DFT results

Q: What does DFT-r2SCAN give for Cu in place of Al at the Σ = 7 (321) symmetric tilt grain boundary (tilt axis [-111]) in CsCl-type RuAl (substituting for Al 2.3 Å from the boundary plane, one solute atom per 1.00 nm²) (remark: not checked against measurements)?
A: The segregation energy from a substitutional site in bulk RuAl (negative if bound) is -0.25 eV.

Q: What does HSE06-D3(BJ)//r2SCAN+rVV10 give for the reaction Bi(CH3)3(g) → Bi(CH3)2* + CH3* (dissociative adsorption; Bi(CH3)2 goes to the P atom and CH3 to the Ga atom) at two bonded surface atoms (bare Ga and bare P) on clean GaP(110) surface (1.25 nm² cell) (remark: not checked against measurements)?
A: The adsorption energy before reaction (negative if bound) is -1.23 eV and the reaction energy (from the separated reactants to the product) is -1.97 eV.

Task: estimate the HISS result for a Si vacancy decorated with 3 H atoms near the interface of Si4O5N2 on Si(001) (3.4 Å into the Si from interface 1) (remark: one site in one model; a nearby site is lower; a lower state of another sort isn't counted; a broken-symmetry spin state; not checked against measurements).
Answer: passivation reaction energy (negative if exothermic) exchanging atoms with H2 molecules (Fermi level at mid-gap of Si) -3.13 eV

Task: estimate the DFT-r2SCAN result for Al on the Co site at the coincidence interface between B20 CoSi(001) and O-terminated α-quartz SiO2(0001) (one solute atom per 1.54 nm², matched at 8:7 surface cells, rotated by 0°, SiO2 strained by 2.9% and 1.8%) (remark: not checked against measurements; an idealized interface, with no sites tried inside the SiO2; the partner has distorted; r2SCAN probably overstates its magnetism; the host has moments that may be an artifact; the interface was relaxed in a higher electronic state).
Answer: segregation energy from a substitutional site in bulk CoSi (negative if bound) (most stable site) -2.18 eV

Task: estimate the DFT-HSE06 result for the oxygen vacancy (V_O) close to the interface of ZnO(11-20) with amorphous Al2O3 (5.3 Å into the amorphous Al2O3 from interface 1, total charge +2, reaction: H in the O vacancy + H on a nearby anion → the vacancy + H2) (remark: one path at one site in one model; the reactants have a lower arrangement; not checked against measurements).
Answer: forward barrier 0.24 eV and reaction energy (final less initial state) -0.61 eV

Q: What does r2SCAN + T-matrix and Boltzmann transport give for the point defect H(Sb) in Al1 Sb1 (neutral, H relaxed off the site, like an interstitial beside a vacancy, 1e20 defects/cm³) (remark: this method missed its lab check; rough, as an atom is too loosely held to be harmonic)?
A: The mean phonon-defect scattering rate from the force-constant change alone (0.5 THz) is 2.7 ns⁻¹, the mean phonon-defect scattering rate from the force-constant change alone (1 THz) is 22 ns⁻¹, the mean phonon-defect scattering rate from the force-constant change alone (1.5 THz) is 62 ns⁻¹, the mean phonon-defect scattering rate from the force-constant change alone (2 THz) is 79 ns⁻¹ and the mean phonon-defect scattering rate from the force-constant change alone (3 THz) is 84 ns⁻¹.

Q: What does PBEsol on HSE06 geometries give for the Ca(Al)-V(N) associate in Al1 N1 (charge -1, spin 1/2, about C1 symmetry, nucleus: N with 4 Al at 1.86 to 1.91 Å, 4.91 Å from the atom with the most spin)?
A: The isotropic ¹⁴N hyperfine coupling a is 19.7 MHz, the axial ¹⁴N hyperfine coupling b (A∥ = a + 2b) is 2.15 MHz, the quadrupole coupling eQVzz/h of ¹⁴N is 0.14 MHz and the net spin on the atom (in its Voronoi cell) is 0.051 electrons.

Task: estimate the DFT-r2SCAN result for an O atom (bonded to 2 In, 1 Ga and 1 Zn; to 2 In and 1 Ga without the defect; 2.47 Å from the defect) at interstitial H (charge -1; as a hydroxyl; nearest metals Ga at 2.4 Å, Zn at 2.4 Å, In at 2.5 Å, In at 2.8 Å and Ga at 3.3 Å) in amorphous phase of InGaZnO4 (3 K/ps quench) (remark: not checked against measurements; a learned potential made the glass; it may ionize in a larger cell; metals trap two of the electrons, and in HSE06 such forms are almost never as stable as charge +1; includes a lasting rearrangement of the glass; without the cell's charged background, about 0.2 eV higher per unit of positive charge; with the core hole its sign may differ).
Answer: initial-state O 1s binding-energy shift (relative to its element's mean in the defect-free film) -0.17 eV and initial-state O 1s binding-energy shift (relative to the same atom without the defect) 0.22 eV

Task: estimate the HSE06 at r2SCAN's lattice result for the Li(Ga)-Sc(Ga) associate in Ga1 N1 (charge -2, Cs symmetry).
Answer: mean distance from Li to 4 N neighbours (for the defect's Li) 2.033 Å

Q: What does BEEF-vdW on rescaled rev-vdW-DF2 geometries give for outward H diffusion at the (111) surface of ferromagnetic Ni (the most weakly bound atom of an adsorbed layer of 14.7 H atoms/nm² (7 per cell), with the others left on the surface, from its most stable site up to 2.15 Å deep to that on the surface) (remark: not checked against measurements; the saddle leads to a state with another adatom moved)?
A: The overall barrier (without zero-point energy) is 0.17 eV.

Task: estimate the optB88-vdW//rev-vdW-DF2 result for the reaction (CH3)3CNH2* → CH3C(CH2)(CH3)NH2* + H* on Rh(111) precovered with 1.9 (Cp) per nm² (1.57 nm² cell) (remark: the same calculation in rev-vdW-DF2 missed its lab check on clean surfaces' barriers; the clean surface's cell may differ in width).
Answer: energy of the transition state less that on the clean surface, both relative to the gas 0.30 eV

Task: estimate the PBEsol ΔSCF on r2SCAN+rVV10 geometries result for a surface Si atom (bonded to 3 N, and to O of the adsorbate; 0.3 Å below the adsorbate-free surface's top heavy atom) beside reacted HCOOH (split into OH (on Si) and CHO (on N and Si)) on bare β-Si3N4 (0001) surface (coverage 0.67 per nm²) (remark: its lab check passed, but had no case like this; the surface is metastable, as it has a lower form; other products may be lower).
Answer: core-level Si 2p3/2 binding energy (from the vacuum level of the adsorbate-free surface, calibrated to one measured line) 106.99 eV and core-level Si 2p3/2 binding-energy shift (relative to the substrate's own line) 0.26 eV

Task: estimate the PBEsol ΔSCF on r2SCAN+rVV10 geometries result for a C atom (in C3H9NOZr; bonded to 3 H and C) of the adsorbed product of the step (O)2Zr(NEtMe)2* + H2O → (O)2Zr(NEtMe)(OH)* + HNEtMe (earlier: Zr(NEtMe)4 binds at O-H and loses NEtMe as HNEtMe, then the grafted group loses NEtMe as HNEtMe to another O-H) on surface-hydroxylated m-ZrO2(-111) (4.5 OH_br/nm²) (coverage 0.75 per nm²) (remark: its lab check passed, but had no case like this; the product may have lower forms).
Answer: core-level C 1s binding energy (from the vacuum level of the adsorbate-free surface, calibrated to one measured line) 289.48 eV

Task: estimate the DFT-r2SCAN result for the 12 O atoms (those within 4 Å of the defect) at an O vacancy (charge +2; the missing O was bonded to 4 In; nearest metals In at 2.5 Å, In at 2.6 Å, In at 2.7 Å, In at 2.8 Å and Ga at 2.9 Å) in non-crystalline In-Ga oxide of metal composition In:Ga = 3:1 (remark: not checked against measurements; a learned potential made the glass; without the cell's charged background, about 0.2 eV higher per unit of positive charge).
Answer: mean initial-state O 1s binding-energy shift (relative to the same atoms without the defect) 0.07 eV

Task: estimate the LAK on r2SCAN geometries result for an O atom (bonded to 3 Ga; 2.38 Å from the defect) at interstitial H (charge -1; as H on metal; nearest metals Ga at 1.8 Å, In at 1.9 Å, Ga at 2.5 Å, Ga at 2.9 Å and Ga at 3.1 Å) in non-crystalline In-Ga oxide of metal composition In:Ga = 2:1 (remark: such values missed their lab check; a learned potential made the glass; usually not the lowest form at this charge).
Answer: quadrupole coupling C_Q of ¹⁷O 6.78 MHz

Q: What does r2SCAN+rVV10 on r2SCAN geometries give for interstitial W in a-SiCN:H with 39 at.% H (charge 0, mean over cells) (remark: not checked against measurements; the glass is a bond-switching model; charge or spin leaves the guest in some cells; an electronic state is unsure; a saddle is unconfirmed; a lower path may be missing)?
A: The barrier to migrate 10 Å from its lowest site is 6.64 eV.

Q: What does r2SCAN ΔSCF on r2SCAN+rVV10 geometries give for a Nb atom (in F3Nb; bonded to 3 F, and to 3 O of the surface) of the adsorbed product of the step O-H* + O-NbF4* → (O)2NbF3* + HF (earlier: NbF5 monomer binds at O-H and loses F as HF) on am-SiO2 with a surface OH concentration of 4.1 per nm² (coverage 0.69 per nm²) (remark: its lab check passed, but had no case like this; one small patch, and a learned potential made the glass; the surface is metastable, as it has a lower form; its calibration, in a metal, may not carry over; the product may have lower forms; less sure, as electrons probably drifted into a level that the hole pulls down; less sure for a transition metal in a compound)?
A: The core-level Nb 3d5/2 binding energy (from the vacuum level of the adsorbate-free surface, calibrated to one measured line) is 214.81 eV.

Task: estimate the r2SCAN ΔSCF on r2SCAN+rVV10 geometries result for an S atom (in C2H5S; bonded to C, and to 3 La of the surface) of reacted EtSH (split into C2H5S (on La) and H (on O)) on bare hexagonal La2O3(0001) (coverage 0.83 per nm²) (remark: not checked against measurements; other products may be lower).
Answer: initial-state part of the S 2p3/2 shift (relative to S bonded to H and C in gaseous EtSH) -1.22 eV

Task: estimate the rev-vdW-DF2 result for the band of the Ir-H stretch of IrH bonded to 9 Ir (one mode per cell) at the reacting site after the step H2O → OH* + H* (H2O dissociates at a bond to H) on bare Ir(111) (1.0 nm² cell) (remark: not checked against measurements; the product may have lower forms).
Answer: infrared intensity (per cell, field normal to the surface) 3.5 km/mol

Task: estimate the r2SCAN on HSE06 geometries result for Nb on Hf's site next to Zr on Hf's site in monoclinic HfO2 (P21/c) (charge 0, spin 1/2, about C1 symmetry, nucleus: Zr with 7 O at 2.04 to 2.27 Å, part of the defect, 3.92 Å from the atom with the most spin) (remark: not checked against measurements).
Answer: quadrupole coupling eQVzz/h of ⁹¹Zr -23.0 MHz

Task: estimate the HSE06-D3(BJ)//r2SCAN+rVV10 result for the reaction O-H* + O-Mg(OH)* → (O)2Mg* + H2O (condensation; following O-H* + MgCp2 → O-Mg(C5H5)* + CpH and then O-Mg(C5H5)* + H2O → O-Mg(OH)* + CpH; the grafted Mg is bonded to one O and two OH of the surface) on hydroxylated α-Al2O3(0001) (15.3 bridging OH nm⁻²) (1.37 nm² cell).
Answer: computed gap of the thin slab with its surface states (before the step) 5.39 eV, highest occupied level of the slab (before the step, relative to vacuum) -6.35 eV, lowest unoccupied level of the slab (before the step, relative to vacuum) -0.95 eV, computed gap of the thin slab with its surface states (at the transition state) 5.39 eV, computed gap of the thin slab with its surface states (after the step, with any gaseous product gone) 5.33 eV and highest occupied level of the slab (after the step, with any gaseous product gone, relative to vacuum) -6.10 eV

Task: estimate the DFT-r2SCAN result for an O atom (bonded to 2 In and 1 Ga; 2.61 Å from the defect) at an O vacancy holding one H (charge +1; as H on metal; the missing O was bonded to 2 Ga; nearest metals Ga at 1.8 Å, Ga at 2.0 Å, Ga at 2.7 Å, In at 3.3 Å and In at 3.6 Å) in non-crystalline In-Ga oxide of metal composition In:Ga = 1:2 (remark: not checked against measurements; a learned potential made the glass; without the cell's charged background, about 0.2 eV higher per unit of positive charge; with the core hole its sign may differ).
Answer: initial-state O 1s binding-energy shift (relative to its element's mean in the defect-free film) 0.01 eV and initial-state O 1s binding-energy shift (relative to the same atom without the defect) 0.35 eV

Q: What does B3LYP-D4/C-PCM give for the intermediate in the aqueous cleavage of the Si-F bond of Si(SiH3)3-F (a cluster model of silicon after a halogen's etch) by acid hydrolysis with H3O⁺ (4 further explicit waters, etchant at 1 mol/L, associative path; at this point: adduct)?
A: The Si-F distance (bond to the leaving group) is 1.745 Å, the Si-O distance (new bond) is 2.431 Å and the angle between the new bond and the bond to the leaving group is 177 degrees.

Q: What does PW6B95-D3(BJ)//ωB97X-D3(BJ) give for the reactant complex of the gas-phase abstraction CrO2Cl2 + SiCl3 → CrO2Cl + SiCl4 (doublet) (remark: not checked against measurements)?
A: The enthalpy at 298 K relative to the separated reactants is -11.6 kJ/mol.